First-principles data

At the r2SCAN + spin-orbit coupling level, In2SnTe4 (space group I-4) shows a r2SCAN+SOC band gap of 0.43 eV.